DFT results

- CaSc2O4(001)/InSb(110) interface: r²SCAN+rVV10 with HSE06 band edges valence band offset ΔEv (positive if lower in InSb) -2.76 eV, conduction band offset ΔEc (positive if lower in InSb) 2.35 eV
- AlAs(110)/ZnGa2O4(100) interface, coincidence cell 2: r²SCAN+rVV10 with HSE06 band edges valence band offset ΔEv (positive if lower in ZnGa2O4) 3.66 eV, conduction band offset ΔEc (positive if lower in ZnGa2O4) 1.22 eV
- trigonal SiO2(10-10)/LaBO3(100) interface: r²SCAN+rVV10 with HSE06 band edges valence band offset ΔEv (positive if lower in LaBO3) -0.778 eV, conduction band offset ΔEc (positive if lower in LaBO3) 0.352 eV
- MgI2(0001)/MgCl2(0001) interface: r²SCAN+rVV10 with HSE06 band edges valence band offset ΔEv (positive if lower in MgCl2) 2.26 eV, conduction band offset ΔEc (positive if lower in MgCl2) -0.603 eV
- Pm-3m CsCl(110) on Cmc21 BaMgF4(010): r²SCAN+rVV10 with HSE06 band edges valence band offset ΔEv (positive if lower in BaMgF4) 2.69 eV, conduction band offset ΔEc (positive if lower in BaMgF4) -0.184 eV
- Ca4Sb2O(001)/AlF3(10-14) interface: r²SCAN+rVV10 with HSE06 band edges valence band offset ΔEv (positive if lower in AlF3) 7.22 eV, conduction band offset ΔEc (positive if lower in AlF3) -2.16 eV
- F-43m ScPtSb(110) on P-4m2 Si3Ge(112) [diamond structure (110)]: r²SCAN+rVV10 with HSE06 band edges valence band offset ΔEv (positive if lower in Si3Ge) 0.480 eV, conduction band offset ΔEc (positive if lower in Si3Ge) 0.432 eV
- SnTe(111)/WSe2(0001) interface: r²SCAN+rVV10 with HSE06 band edges valence band offset ΔEv (positive if lower in WSe2) 1.06 eV, conduction band offset ΔEc (positive if lower in WSe2) -0.0980 eV
- hexagonal GaN(10-10)/GaS(0001) interface: r²SCAN+rVV10 with HSE06 band edges valence band offset ΔEv (positive if lower in GaS) -0.291 eV, conduction band offset ΔEc (positive if lower in GaS) 0.631 eV
- R-3m TlSbTe2(0001) on Fd-3m Si(111): r²SCAN+rVV10 with HSE06 band edges valence band offset ΔEv (positive if lower in Si) 0.00247 eV, conduction band offset ΔEc (positive if lower in Si) -1.00 eV
- Mg2SiO4(100)/monoclinic Ga2O3(100) interface: r²SCAN+rVV10 with HSE06 band edges valence band offset ΔEv (positive if lower in Ga2O3) 0.194 eV, conduction band offset ΔEc (positive if lower in Ga2O3) 2.81 eV
- HfS2(0001)/hexagonal MoTe2(0001) interface: r²SCAN+rVV10 with HSE06 band edges valence band offset ΔEv (positive if lower in MoTe2) -1.05 eV, conduction band offset ΔEc (positive if lower in MoTe2) -0.410 eV